## amorphous Ga2O3, O atom (of a hydroxyl; neighbours Ga at 1.91 Å (which has 4 O), Ga at 2.05 Å (6 O), Ga at 2.30 Å (6 O); H at 0.976 Å; 0.98 Å from the defect) at interstitial H (charge +1; as a hydroxyl; nearest metals Ga at 2.3 Å, Ga at 2.4 Å, Ga at 2.7 Å, Ga at 2.7 Å and Ga at 3.0 Å)
HSE06 ΔSCF on r2SCAN geometries results
remark: a learned potential made the glass; without the cell's charged background, about 0.2 eV higher per unit of positive charge
O 1s core-level binding energy shift relative to the O average in the defect-free film: 1.74 eV

## amorphous HfO2 on amorphous Al2O3, O atom (bonded to 1 Al at 1.74 Å and 2 Hf at 2.09 to 2.35 Å; 3.0 Å from the defect's centre; 0.2 Å into the amorphous HfO2 from the interface) at an O vacancy with added H (charge +1; 0.5 Å into the amorphous HfO2 from the interface) in a stack
HSE06 ΔSCF results
remark: atoms' shifts narrowly missed their lab check; one small model of the interface; includes a wider rearrangement of the stack; atoms move off their sites
O 1s core-level shift with respect to the mean binding energy in the interior of a-HfO2 without the defect: -0.11 eV

## a-InGaZnO (In:Ga:Zn = 10:1:1), O atom (of those within 4 Å) whose 1s level changes most at an O vacancy holding two H (charge 0)
LAK ΔSCF on r2SCAN geometries results
remark: not checked against measurements; a learned potential made the glass; some sites include a lasting rearrangement of the glass
O 1s BE shift vs. the defect-free film's O mean (average of 7 sites): -0.04 eV
O 1s core-level binding energy shift relative to the O average in the defect-free film (minimum over 7 sites): -0.70 eV
O 1s core-level binding energy shift relative to the O average in the defect-free film (maximum over 7 sites): 0.36 eV
1-standard-deviation spread of the O 1s XPS chemical shift over 7 sites: 0.35 eV

## amorphous In-Zn oxide (In:Zn = 2:1), O atom (neighbours Zn at 1.94 Å (which has 4 O), In at 2.05 Å (4 O), In at 2.10 Å (5 O); 3.28 Å from the defect) at an O vacancy holding one H (charge +1; as H on metal; the missing O was bonded to 1 In and 2 Zn; nearest metals Zn at 1.9 Å, In at 1.9 Å, Zn at 2.4 Å, In at 3.4 Å and In at 3.5 Å)
LAK ΔSCF on r2SCAN geometries results
remark: not checked against measurements; a learned potential made the glass; without the cell's charged background, about 0.2 eV higher per unit of positive charge
O 1s core-level binding energy shift relative to the O average in the defect-free film: -0.19 eV

## amorphous In-Ga-Zn oxide (In:Ga:Zn = 2:1:2), hydroxyl's O at interstitial H (charge +1)
LAK ΔSCF on r2SCAN geometries results
remark: a learned potential made the glass; without the cell's charged background, about 0.2 eV higher per unit of positive charge; some sites aren't minima in HSE06; some sites include a lasting rearrangement of the glass
relative O 1s binding energy (O mean in the defect-free film set to zero), mean across the 4 sites with 1 In + 1 Zn coordination: 1.40 eV
relative O 1s binding energy (O mean in the defect-free film set to zero), mean across the 4 sites with 1 In + 2 Zn coordination: 1.99 eV

## alpha-alumina, hafnium-for-aluminum substitution neighboring interstitial hydrogen, charge -2, atom: O with 2 Al at 1.75 to 1.79 Å and 1 Hf at 2.10 Å, 2.1 Å from the defect
PBEsol ΔSCF on r2SCAN geometries results
remark: such values missed their lab check
O 1s core-level shift relative to the perfect crystal: -1.92 eV

## amorphous In-Zn oxide (In:Zn = 1:2), O atom (neighbours In at 2.14 Å (which has 5 O), In at 2.14 Å (6 O), In at 2.16 Å (6 O); 2.52 Å from the defect) at interstitial H (charge -1; as H on metal; nearest metals Zn at 1.6 Å, In at 2.2 Å, Zn at 2.4 Å, In at 3.1 Å and Zn at 3.1 Å)
HSE06 ΔSCF on r2SCAN geometries results
remark: not checked against measurements; a learned potential made the glass; usually not the lowest form at this charge; without the cell's charged background, about 0.2 eV higher per unit of positive charge
O 1s core-level binding energy shift relative to the O average in the defect-free film: -0.67 eV

## amorphous indium zinc oxide with an atomic In:Zn ratio of 1:1, O atom (neighbours Zn at 1.92 Å (which has 4 O), Zn at 2.00 Å (5 O), In at 2.09 Å (5 O), Zn at 2.16 Å (6 O)), undefected host, quenched structure no. 6
LAK ΔSCF on r2SCAN geometries results
remark: not checked against measurements; a learned potential made the glass
O 1s core-level binding energy shift relative to the O average in the defect-free film: -0.21 eV

## amorphous In-Ga oxide (In:Ga = 1:2), O atom (neighbours Ga at 1.85 Å (which has 4 O), Ga at 1.86 Å (4 O), In at 2.11 Å (5 O)), defect-free, quenched sample 8
r2SCAN ΔSCF results
remark: not checked against measurements; a learned potential made the glass
O 1s core-level binding energy shift relative to the O average in the defect-free film: 0.39 eV

## hydroxylated hexagonal La2O3(0001) surface at a coverage of 10.0 OH nm⁻², O atom (in HO2; bonded to H and O, and to La of the surface; donating an H bond to O) of the adsorbed product of the step OH* + H2O2 → OOH* + H2O, surface concentration Γ = 0.83 nm⁻²
r2SCAN ΔSCF on r2SCAN+rVV10 geometries results
remark: its lab check passed, but had no case like this; one of several forms of this termination; the surface is metastable, as it has a lower form; the substrate's O line converged slowly; the product may have lower forms; a little less sure, as it converged slowly
XPS chemical shift of O 1s from the substrate component: 4.31 eV
final-state (screening) contribution to the O 1s binding energy shift from the substrate line: 1.16 eV

## pristine cobalt (0001) substrate, O atom (bonded to C, and to 3 Co of the surface) of intact adsorbed acetone, surface concentration Γ = 1.19 nm⁻²
PBEsol ΔSCF on r2SCAN+rVV10 geometries results
remark: not checked against measurements
core-level O 1s binding-energy shift (relative to O bonded to C in gaseous acetone, after adding the adsorbate-free surface's work function): -1.12 eV

## a-HfO2-coated WSe2 monolayer, O atom (bonded to 3 Hf at 1.98 to 2.15 Å; 5.1 Å from the defect's centre; 3.3 Å into the amorphous HfO2 from the interface) at a Se vacancy with added 2 F (charge 0; 1.3 Å into the monolayer WSe2 from the interface) in a stack
HSE06 ΔSCF on HSE06+D3(BJ) geometries results
remark: atoms' shifts narrowly missed their lab check; one small model of the interface
O 1s core-level shift with respect to the mean binding energy in the interior of a-HfO2 without the defect: -0.03 eV

## amorphous gallium zinc oxide with an atomic Ga:Zn ratio of 1:5, O atom (neighbours Zn at 1.88 Å (which has 3 O), Zn at 1.96 Å (4 O), Zn at 2.00 Å (4 O), Zn at 2.08 Å (4 O)), undefected host, quenched structure no. 4
r2SCAN ΔSCF results
remark: not checked against measurements; a learned potential made the glass
O 1s core-level binding energy shift relative to the O average in the defect-free film: 0.31 eV

## amorphous gallium zinc oxide with an atomic Ga:Zn ratio of 2:1, O atom (neighbours Ga at 1.83 Å (which has 4 O), Ga at 1.87 Å (4 O), Zn at 2.00 Å (4 O)), undefected host, quenched structure no. 5
HSE06 ΔSCF on r2SCAN geometries results
remark: not checked against measurements; a learned potential made the glass
O 1s core-level binding energy shift relative to the O average in the defect-free film: 0.17 eV

## amorphous gallium zinc oxide with an atomic Ga:Zn ratio of 5:1, O atom (neighbours Ga at 1.84 Å (which has 4 O), Ga at 1.89 Å (4 O), Ga at 1.96 Å (4 O); 1.68 Å from the defect) at an O vacancy holding two H (charge 0; as two H on metals; the missing O was bonded to 3 Ga; nearest metals Ga at 1.7 Å, Ga at 1.9 Å, Ga at 2.0 Å, Ga at 3.2 Å and Zn at 3.2 Å)
HSE06 ΔSCF on r2SCAN geometries results
remark: not checked against measurements; a learned potential made the glass; includes a lasting rearrangement of the glass
O 1s core-level binding energy shift relative to the O average in the defect-free film: 1.08 eV

## bare NiSi(010), in the setting Pnma, whose b is the shortest axis, O atom (bonded to C and Ti, and to Ni of the surface) of intact adsorbed Ti(OiPr)4, coverage 0.44 per nm²
r2SCAN ΔSCF on r2SCAN+rVV10 geometries results
remark: not checked against measurements; the thin slab distorts; the surface is metastable, as it has a lower form; partly dissociated, with a bond stretched by over 18%
core-level O 1s binding-energy shift (relative to O bonded to C and Ti in gaseous Ti(OiPr)4, after adding the adsorbate-free surface's work function): -0.20 eV
initial-state part of the O 1s shift (relative to O bonded to C and Ti in gaseous Ti(OiPr)4, after adding the adsorbate-free surface's work function): 1.99 eV
final-state (screening) part of the O 1s shift (relative to O bonded to C and Ti in gaseous Ti(OiPr)4, after adding the adsorbate-free surface's work function): -2.19 eV

## amorphous In-Ga-Zn oxide (In:Ga:Zn = 1:2:1), O atom (neighbours Ga at 1.79 Å (which has 4 O), Zn at 1.94 Å (4 O), Ga at 2.00 Å (4 O); 2.64 Å from the defect) at interstitial H (charge -1; as H on metal; nearest metals Ga at 1.6 Å, Ga at 2.7 Å, Zn at 2.7 Å, Zn at 3.0 Å and Zn at 3.3 Å)
LAK ΔSCF on r2SCAN geometries results
remark: not checked against measurements; a learned potential made the glass; usually not the lowest form at this charge; without the cell's charged background, about 0.2 eV higher per unit of positive charge
O 1s core-level binding energy shift relative to the O average in the defect-free film: -0.06 eV

## a-HfO2 on a-In3GaZn2O8, O atom (bonded to 1 H at 0.98 Å, 1 Ga at 2.11 Å, 1 In at 2.24 Å and 1 Hf at 2.33 Å; bonded to the added H; 1.9 Å into the amorphous In3GaZn2O8 from the interface) at N on O's site with added H (charge +5; spin moment 1 μB; 1.8 Å into the amorphous In3GaZn2O8 from the interface) in a stack
PBEsol ΔSCF on HSE06 geometries results
remark: atoms' shifts narrowly missed their lab check; one small model of the interface; the mean of any spin-split line; includes a wider rearrangement of the stack; atoms move off their sites
O 1s core-level shift with respect to the mean binding energy in the interior of a-In3GaZn2O8 without the defect: 2.03 eV

## HfO2/nitrided SiO2 on Si(001), O atom (bonded to 2 Si at 1.64 to 1.65 Å with an angle of 142°; 2.0 Å from the defect's centre; at the Si/SiO2 interface at the channel's upper face) at a Si dangling bond (backed by two Si and one O) with added F (charge 0; 0.2 Å into the amorphous SiO2 from the Si/SiO2 interface at the channel's upper face) in a stack
PBEsol ΔSCF on HSE06 geometries results
remark: atoms' shifts narrowly missed their lab check; one small model of the interface
ΔBE (O 1s, same atom, with defect minus without): 0.16 eV
ΔEB^initial(O 1s) vs. the same atom without the defect: 0.14 eV
ΔEB^final(O 1s), screening term only, vs. the same atom without the defect: 0.02 eV

## amorphous Al2O3 on amorphous In3GaZn2O8, O atom (bonded to 1 Ti at 1.74 Å, 1 Al at 1.97 Å and 1 In at 2.44 Å; bonded to the added Ti; 0.7 Å into the amorphous In3GaZn2O8 from the interface) at Ti on In's site with added H (charge +2; 1.9 Å into the amorphous In3GaZn2O8 from the interface) in a stack
HSE06 ΔSCF results
remark: atoms' shifts narrowly missed their lab check; one small model of the interface
O 1s core-level shift with respect to the mean binding energy in the interior of a-In3GaZn2O8 without the defect: 0.61 eV

## monoclinic HfO2(001)/amorphous SiO2 stack, O atom (bonded to 1 Si at 1.59 Å and 1 Hf at 1.99 Å with an angle of 141°; 4.6 Å from the defect's centre; 1.3 Å into the amorphous SiO2 from the interface) at an O vacancy (charge -1; spin moment 1 μB; 0.6 Å into the amorphous SiO2 from the interface) in a stack
r2SCAN ΔSCF on HSE06 geometries results
remark: atoms' shifts narrowly missed their lab check; one small model of the interface; the mean of any spin-split line
ΔBE (O 1s, same atom, with defect minus without): -0.34 eV

## amorphous HfO2 with 6.7 OH groups/nm², O atom (bonded to C, and to Hf of the surface; accepting an H bond from O) of intact adsorbed HCHO, surface concentration Γ = 0.84 nm⁻²
HSE06 ΔSCF on r2SCAN+rVV10 geometries results
remark: not checked against measurements; one small patch, and a learned potential made the glass; at best metastable, as a reacted form is lower; a bond of the surface opens
O 1s core-electron binding energy shift (ΔCEBE) relative to O bound to C in an isolated HCHO molecule: -3.34 eV

## pristine aluminum (111) substrate, O atom (bonded to C; one of 2 alike) of intact adsorbed CoCp(CO)2, surface concentration Γ = 0.91 nm⁻²
PBEsol ΔSCF on r2SCAN+rVV10 geometries results
remark: not checked against measurements; partly dissociated, with a bond stretched by over 18%
EB(O 1s) plus adsorbate-free surface work function, minus EB of O bonded to C in gaseous CoCp(CO)2: -2.44 eV

## a-InGaZnO (In:Ga:Zn = 3:2:1), O atom (of a hydroxyl; neighbours Ga at 2.04 Å (which has 5 O), In at 2.19 Å (6 O), In at 2.27 Å (4 O); H at 0.983 Å; 0.98 Å from the defect) at interstitial H (charge -1; as a hydroxyl; nearest metals Ga at 2.5 Å, Ga at 2.6 Å, Ga at 2.6 Å, In at 2.8 Å and In at 2.8 Å)
HSE06 ΔSCF on r2SCAN geometries results
remark: a learned potential made the glass; it may ionize in a larger cell; metals trap two of the electrons, and in HSE06 such forms are almost never as stable as charge +1; includes a lasting rearrangement of the glass; without the cell's charged background, about 0.2 eV higher per unit of positive charge
O 1s core-level binding energy shift relative to the O average in the defect-free film: 1.73 eV